I23 Bi12SiO20(100) on top of Pnma SrGd2O4(001) by r2SCAN+rVV10 with HSE06 band edges (remark: 4f levels left out) -> valence-band edge of the film above that of the substrate 0.21 eV
Fm-3m AgCl(110) on top of C2/m Sb2AsS2(20-1) by r2SCAN+rVV10 with HSE06 band edges -> valence-band edge of the film above that of the substrate -1.01 eV, conduction-band edge of the film above that of the substrate 0.74 eV
I4_1/amd TiO2(112) on top of Fm-3m HoN(100) by r2SCAN+rVV10 with HSE06 band edges (remark: 4f levels left out) -> valence-band edge of the film above that of the substrate -3.36 eV, conduction-band edge of the film above that of the substrate -0.59 eV
R3m InGaZnO4(11-20) on top of P-3m1 CaMg2As2(0001) by r2SCAN+rVV10 with HSE06 band edges -> valence-band edge of the film above that of the substrate -2.35 eV, conduction-band edge of the film above that of the substrate -1.20 eV
P63/mmc CaIn2P2(10-10) on R-3m TlSbTe2(10-11) by r2SCAN+rVV10 with HSE06 band edges -> valence-band edge of the film above that of the substrate 0.24 eV
Pbca ZnSb(100) on top of Pnma Sb2S3(101) by r2SCAN+rVV10 with HSE06 band edges -> valence-band edge of the film above that of the substrate 1.65 eV
P212121 Ag2SiO3(001) on P4/nmm NaMgAs(001) by r2SCAN+rVV10 with HSE06 band edges -> valence-band edge of the film above that of the substrate -1.62 eV, conduction-band edge of the film above that of the substrate -1.36 eV
P6_3mc ZnO(11-20) on top of Pnma BeAl2O4(101) by r2SCAN+rVV10 with HSE06 band edges -> valence-band edge of the film above that of the substrate 1.50 eV, conduction-band edge of the film above that of the substrate -4.38 eV
P-3m1 SrMg2As2(10-11) on top of P6_3mc CdS(10-10) by r2SCAN+rVV10 with HSE06 band edges -> valence-band edge of the film above that of the substrate 1.00 eV, conduction-band edge of the film above that of the substrate 0.67 eV
R-3c AlF3(01-12) on top of I4/mmm Sr4As2O(001) by r2SCAN+rVV10 with HSE06 band edges -> valence-band edge of the film above that of the substrate -9.20 eV, conduction-band edge of the film above that of the substrate -0.20 eV
I-42d ZnSiAs2(110) on top of F-43m GaP(110) by r2SCAN+rVV10 (remark: not checked against measurements) -> valence-band edge of the film above that of the substrate 0.35 eV, conduction-band edge of the film above that of the substrate -0.10 eV
P-3m1 BaMg2P2(0001) on top of R-3c Ga2O3(0001) by r2SCAN+rVV10 with HSE06 band edges -> valence-band edge of the film above that of the substrate 3.23 eV, conduction-band edge of the film above that of the substrate 0.36 eV
R-3m CuAlO2(01-12) on top of Fm-3m BaSe(100) by r2SCAN+rVV10 with HSE06 band edges -> valence-band edge of the film above that of the substrate -0.51 eV, conduction-band edge of the film above that of the substrate 0.32 eV
P-4m2 Ga2AsP(100) [zincblende (110)] on top of I4/mcm AgAuF4(110) by r2SCAN+rVV10 with HSE06 band edges -> valence-band edge of the film above that of the substrate 1.70 eV, conduction-band edge of the film above that of the substrate 1.16 eV
Fm-3m GeTe(111) on P-3m1 SnS2(0001) by r2SCAN+rVV10 with HSE06 band edges -> valence-band edge of the film above that of the substrate 2.32 eV, conduction-band edge of the film above that of the substrate 0.31 eV
P6_3/mmc MoTe2(0001) on top of I4_1/a NbO2(100) by r2SCAN+rVV10 with HSE06 band edges -> valence-band edge of the film above that of the substrate 0.22 eV, conduction-band edge of the film above that of the substrate -0.09 eV
Pnma SrCaSi(101) on top of I-42m Zr3GeO8(101) by r2SCAN+rVV10 with HSE06 band edges -> valence-band edge of the film above that of the substrate 3.80 eV, conduction-band edge of the film above that of the substrate -1.07 eV
C2/c CaAl4O7(100) on top of C2/c CaGa4O7(100) by r2SCAN+rVV10 with HSE06 band edges -> valence-band edge of the film above that of the substrate -0.22 eV, conduction-band edge of the film above that of the substrate 1.18 eV
P4_2/mnm GeO2(110) on top of F-43m CdS(110) by r2SCAN+rVV10 with HSE06 band edges -> valence-band edge of the film above that of the substrate -2.24 eV, conduction-band edge of the film above that of the substrate -0.60 eV
P-4m2 InGaP2(100) [zincblende (110)] on top of P-4m2 InGaAs2(112) [zincblende (110)], lattice match 3 by r2SCAN+rVV10 with HSE06 band edges (remark: not checked against measurements) -> valence-band edge of the film above that of the substrate -0.51 eV, conduction-band edge of the film above that of the substrate 0.71 eV
F-43m CdSe(100) on top of P-4m2 CdZnTe2(001) [zincblende (100)], lattice match 4 by r2SCAN+rVV10 (remark: not checked against measurements) -> valence-band edge of the film above that of the substrate -0.74 eV, conduction-band edge of the film above that of the substrate -0.94 eV
R-3m B(11-20) on top of R-3c AlF3(11-20) by r2SCAN+rVV10 with HSE06 band edges -> valence-band edge of the film above that of the substrate 8.30 eV, conduction-band edge of the film above that of the substrate -0.40 eV
F-43m AlAs(111)A on F-43m InP(111)B, fit 3 by r2SCAN+rVV10 with dielectric-dependent hybrid r2SCAN band edges (remark: not checked against measurements) -> valence-band edge of the film above that of the substrate -0.26 eV, conduction-band edge of the film above that of the substrate 0.45 eV
Pmc21 ScAlN2(010) [wurtzite (10-10)] on P42/nmc ZrO2(001) by r2SCAN+rVV10 with HSE06 band edges -> valence-band edge of the film above that of the substrate 2.39 eV, conduction-band edge of the film above that of the substrate 0.90 eV